Relaxed structures from a DFT study of Sr on La's site next to Zr on La's site in La2O3 (P-3m1)

They can include metastable forms and reference structures, such as a clean host or a free molecule. Learned potentials proposed many of the starting structures, and made any amorphous part.

A periodic cell (La46O72SrZr), relaxed in HSE06:
120
Lattice="0 13.5758 0 11.757 -6.7879 0 0 -6.7879 -12.2783" pbc="T T T"
O 0.037 -4.556 -11.474
O 3.883 -4.556 -11.474
O 1.96 5.55 -11.492
O 5.891 -7.928 -11.409
O 9.822 -7.925 -11.375
O 7.836 -4.528 -11.379
O 1.96 -1.117 -11.43
O 5.854 -1.138 -11.375
O 9.786 -1.14 -11.41
O 0.002 2.296 -11.437
O 3.918 2.296 -11.437
O 7.841 2.26 -11.379
La 0.022 -2.317 -10.768
La 3.897 -2.317 -10.768
La 1.96 1.142 -10.755
La 7.838 -9.049 -10.734
La 5.847 -5.654 -10.742
La 9.811 -5.647 -10.728
La 7.838 -2.261 -10.734
La 11.729 -2.249 -10.68
La 5.865 1.14 -10.728
La 9.83 1.134 -10.742
La 3.948 4.539 -10.68
Sr 1.96 -5.737 -10.647
O 9.827 -3.391 -9.254
O 5.85 3.397 -9.254
O 9.867 -10.22 -9.223
O 3.962 -6.9 -9.192
O 7.817 -6.781 -9.2
O 5.81 -3.432 -9.223
O 11.715 -0.112 -9.192
O 7.861 0.007 -9.2
O 0.031 0.065 -9.222
O 3.888 0.065 -9.222
O 1.96 3.413 -9.203
O 1.959 -3.323 -9.139
La 9.784 -7.921 -7.704
La 3.893 -4.477 -7.659
La 7.811 -4.545 -7.689
La 1.96 -1.111 -7.698
La 5.892 -1.134 -7.704
La 9.822 -1.12 -7.69
La 0.006 2.242 -7.674
La 3.914 2.242 -7.674
La 7.866 2.243 -7.689
La 1.96 5.62 -7.678
La 5.854 5.668 -7.691
La 0.027 9.1 -7.659
O 9.777 -5.655 -7.05
O 7.856 -2.282 -7.073
O 5.899 1.133 -7.051
O 7.821 4.505 -7.073
O 11.748 -9.021 -7.019
O 5.828 -5.639 -7.004
O 11.756 -2.284 -7.002
O 3.929 -2.234 -7.019
O 1.96 1.149 -7.003
O 9.848 1.149 -7.004
O 3.921 4.504 -7.003
O 1.96 7.891 -7.021
O 9.745 -7.938 -5.302
O 5.932 -1.15 -5.302
O 1.96 -1.092 -5.254
O 3.856 -4.48 -5.16
O 7.785 -4.519 -5.243
O 9.804 -1.124 -5.24
O 0.004 2.245 -5.232
O 3.916 2.245 -5.232
O 7.891 2.269 -5.243
O 1.96 5.624 -5.226
O 5.873 5.664 -5.24
O 0.064 9.096 -5.159
La 5.839 -5.651 -4.578
La 9.779 -5.675 -4.593
La 7.854 -2.264 -4.61
La 11.738 -2.302 -4.574
La 5.898 1.113 -4.593
La 9.837 1.138 -4.578
La 3.939 4.486 -4.574
La 7.822 4.524 -4.61
La 1.96 7.832 -4.602
La 11.749 -8.948 -4.547
La 3.927 -2.161 -4.547
La 1.96 1.127 -4.534
O 11.489 -6.799 -3.197
O 4.188 -0.012 -3.197
O 9.8 -3.406 -3.081
O 5.876 3.382 -3.08
O 0.008 6.795 -3.078
O 3.911 6.794 -3.078
O 5.842 -3.352 -2.995
O 7.851 -0.01 -3.048
O 1.96 3.335 -3.047
O 9.835 3.436 -2.995
O 7.825 6.778 -3.049
O 1.96 10.673 -2.789
La 5.899 -1.111 -1.571
La 0.011 2.189 -1.566
La 3.909 2.189 -1.566
La 11.739 2.313 -1.552
La 1.96 5.655 -1.57
La 9.778 5.676 -1.571
La 3.937 9.101 -1.552
La 7.836 -4.52 -1.547
La 9.811 -1.136 -1.547
La 7.841 2.268 -1.547
La 5.866 5.652 -1.547
Zr 1.96 -1.335 -1.272
O 1.96 0.69 -1.316
O 1.96 7.966 -0.974
O 9.786 -5.647 -0.891
O 7.861 -2.264 -0.885
O 3.811 -2.137 -0.886
O 5.891 1.141 -0.891
O 9.817 1.142 -0.896
O 0.011 4.49 -0.933
O 3.908 4.49 -0.933
O 7.816 4.524 -0.885
O 5.859 7.93 -0.896
O 0.109 11.438 -0.886

A periodic cell (La46O72SrZr), relaxed in DD-r2SCAN (22.5% exact exchange):
120
Lattice="0 13.59 0 11.7693 -6.795 0 0 -6.795 -12.2225" pbc="T T T"
O 0.03 -4.553 -11.409
O 3.893 -4.553 -11.409
O 1.962 -1.112 -11.37
O 0 2.303 -11.38
O 3.923 2.303 -11.38
O 1.962 5.555 -11.438
O 5.891 -7.936 -11.35
O 9.83 -7.93 -11.318
O 7.843 -4.53 -11.322
O 5.863 -1.135 -11.318
O 9.802 -1.141 -11.35
O 7.85 2.265 -11.322
La 7.847 -9.056 -10.675
La 5.853 -5.657 -10.683
La 9.819 -5.652 -10.672
La 0.022 -2.313 -10.707
La 3.901 -2.313 -10.707
La 7.845 -2.261 -10.675
La 1.962 1.149 -10.7
La 5.873 1.143 -10.672
La 9.84 1.138 -10.683
Sr 1.962 -5.739 -10.614
La 11.746 -2.249 -10.625
La 3.947 4.546 -10.625
O 9.863 -10.224 -9.178
O 7.825 -6.787 -9.159
O 5.83 -3.429 -9.178
O 9.831 -3.392 -9.2
O 7.868 0.008 -9.159
O 0.027 0.06 -9.18
O 3.896 0.06 -9.18
O 1.962 3.418 -9.164
O 5.861 3.403 -9.2
O 3.958 -6.889 -9.144
O 1.962 -3.331 -9.102
O 11.734 -0.094 -9.144
La 9.798 -7.928 -7.671
La 7.822 -4.543 -7.657
La 1.962 -1.112 -7.669
La 5.894 -1.133 -7.671
La 9.829 -1.12 -7.653
La 7.871 2.252 -7.657
La 5.864 5.675 -7.653
La 3.895 -4.488 -7.632
La 0.006 2.25 -7.638
La 3.917 2.25 -7.638
La 1.962 5.638 -7.643
La 0.028 9.102 -7.632
O 11.76 -9.035 -6.994
O 9.79 -5.659 -7.017
O 5.838 -5.642 -6.973
O 7.861 -2.279 -7.035
O 3.933 -2.24 -6.994
O 5.903 1.136 -7.017
O 1.962 1.152 -6.975
O 9.854 1.153 -6.973
O 0 4.514 -6.972
O 3.923 4.514 -6.972
O 7.832 4.516 -7.035
O 1.962 7.904 -6.98
O 9.762 -7.94 -5.264
O 5.93 -1.145 -5.264
O 7.8 -4.521 -5.211
O 1.962 -1.096 -5.239
O 9.813 -1.123 -5.205
O 0.004 2.252 -5.2
O 3.919 2.252 -5.2
O 7.892 2.274 -5.211
O 1.962 5.636 -5.187
O 5.879 5.672 -5.205
O 3.862 -4.486 -5.128
O 0.061 9.104 -5.128
La 9.792 -5.675 -4.564
La 7.857 -2.263 -4.576
La 5.901 1.12 -4.564
La 7.835 4.532 -4.576
La 1.962 7.85 -4.564
La 5.85 -5.653 -4.548
La 11.751 -2.3 -4.542
La -0.001 -2.166 -4.522
La 3.924 -2.166 -4.522
La 1.962 1.119 -4.5
La 9.843 1.142 -4.548
La 3.941 4.495 -4.542
O 11.55 -6.803 -3.171
O 4.142 -0.007 -3.171
O 9.809 -3.408 -3.06
O 5.883 3.386 -3.06
O 0.004 6.805 -3.055
O 3.919 6.805 -3.055
O 5.853 -3.355 -2.984
O 7.853 -0.006 -3.035
O 1.962 3.343 -3.022
O 9.84 3.44 -2.984
O 7.839 6.789 -3.035
O 1.962 10.677 -2.789
La 5.901 -1.112 -1.562
La 0.015 2.195 -1.557
La 3.908 2.195 -1.557
La 11.752 2.317 -1.552
La 1.962 5.663 -1.565
La 9.792 5.683 -1.562
La 3.941 9.112 -1.552
La 7.847 -4.522 -1.543
La 9.821 -1.134 -1.543
La 7.845 2.273 -1.543
La 5.872 5.661 -1.543
Zr 1.962 -1.322 -1.274
O 1.962 0.707 -1.261
O 1.962 7.98 -0.973
O 9.798 -5.655 -0.89
O 7.865 -2.262 -0.882
O 3.807 -2.134 -0.889
O 5.894 1.14 -0.89
O 9.826 1.147 -0.895
O 0.01 4.5 -0.928
O 3.913 4.5 -0.928
O 7.828 4.533 -0.882
O 5.866 7.942 -0.895
O 0.116 11.456 -0.889

A periodic cell (La46O72SrZr), relaxed in r2SCAN:
120
Lattice="0 13.632 0 11.8057 -6.816 0 0 -6.816 -12.2535" pbc="T T T"
O 1.968 5.569 -11.464
O 5.91 -7.96 -11.378
O 0.028 -4.564 -11.437
O 3.907 -4.564 -11.437
O 7.867 -4.545 -11.352
O 1.968 -1.116 -11.397
O 9.831 -1.144 -11.378
O 0.001 2.311 -11.409
O 3.934 2.311 -11.409
O 7.874 2.271 -11.352
O 9.859 -7.953 -11.346
O 5.882 -1.137 -11.346
La 7.871 -9.085 -10.699
La 5.872 -5.674 -10.708
La 9.85 -5.669 -10.697
La 0.02 -2.318 -10.732
La 3.915 -2.318 -10.732
La 7.87 -2.269 -10.699
La 11.781 -2.257 -10.65
La 5.891 1.147 -10.697
La 9.869 1.142 -10.708
La 1.968 1.152 -10.725
La 3.96 4.559 -10.65
Sr 1.968 -5.758 -10.648
O 9.892 -10.255 -9.203
O 3.968 -6.91 -9.168
O 7.848 -6.806 -9.18
O 5.849 -3.439 -9.203
O 9.862 -3.404 -9.226
O 11.773 -0.094 -9.167
O 7.893 0.01 -9.18
O 0.027 0.061 -9.205
O 3.908 0.061 -9.205
O 1.968 3.425 -9.186
O 5.879 3.412 -9.226
O 1.968 -3.346 -9.121
La 9.827 -7.953 -7.692
La 7.846 -4.559 -7.678
La 3.906 -4.502 -7.654
La 1.968 -1.117 -7.692
La 5.914 -1.137 -7.692
La 9.859 -1.122 -7.675
La 0.007 2.256 -7.66
La 3.928 2.256 -7.66
La 7.895 2.257 -7.678
La 1.968 5.656 -7.664
La 5.882 5.694 -7.675
La 0.029 9.131 -7.654
O 7.886 -2.287 -7.053
O 7.855 4.529 -7.053
O 11.795 -9.062 -7.013
O 5.856 -5.66 -6.991
O 9.821 -5.676 -7.034
O 3.946 -2.246 -7.013
O 5.92 1.14 -7.034
O 1.968 1.154 -6.991
O 9.885 1.156 -6.991
O -0.001 4.528 -6.99
O 3.936 4.528 -6.99
O 1.968 7.928 -6.996
O 9.792 -7.965 -5.276
O 1.968 -1.101 -5.254
O 5.949 -1.149 -5.276
O 7.825 -4.537 -5.223
O 9.843 -1.126 -5.219
O 0.005 2.26 -5.213
O 3.931 2.26 -5.213
O 7.916 2.279 -5.223
O 1.968 5.654 -5.2
O 5.898 5.69 -5.219
O 3.875 -4.499 -5.142
O 0.06 9.133 -5.142
La 5.867 -5.67 -4.558
La 9.824 -5.693 -4.573
La 7.883 -2.27 -4.585
La 11.787 -2.306 -4.552
La 5.917 1.123 -4.573
La 9.874 1.146 -4.558
La 3.954 4.51 -4.552
La 7.858 4.546 -4.585
La 1.968 7.876 -4.573
La 0 -2.174 -4.531
La 3.935 -2.174 -4.531
La 1.968 1.12 -4.509
O 11.594 -6.825 -3.183
O 4.148 -0.009 -3.183
O 9.84 -3.418 -3.068
O 5.901 3.398 -3.068
O 0.003 6.826 -3.064
O 3.932 6.826 -3.064
O 5.872 -3.365 -2.99
O 7.877 -0.008 -3.04
O 1.968 3.353 -3.027
O 9.869 3.451 -2.99
O 7.864 6.809 -3.04
O 1.968 10.702 -2.8
La 5.921 -1.117 -1.567
La 0.015 2.206 -1.561
La 3.92 2.206 -1.561
La 11.789 2.325 -1.558
La 1.968 5.68 -1.57
La 9.82 5.699 -1.567
La 3.952 9.141 -1.558
La 7.87 -4.536 -1.55
La 9.85 -1.137 -1.549
La 7.871 2.28 -1.55
La 5.891 5.679 -1.549
Zr 1.968 -1.325 -1.28
O 1.968 0.717 -1.252
O 1.968 8.003 -0.975
O 9.83 -5.672 -0.895
O 7.889 -2.27 -0.884
O 3.822 -2.141 -0.893
O 5.911 1.144 -0.895
O 9.857 1.151 -0.898
O 0.01 4.516 -0.929
O 3.926 4.516 -0.929
O 7.852 4.546 -0.884
O 5.884 7.967 -0.898
O 0.113 11.491 -0.893
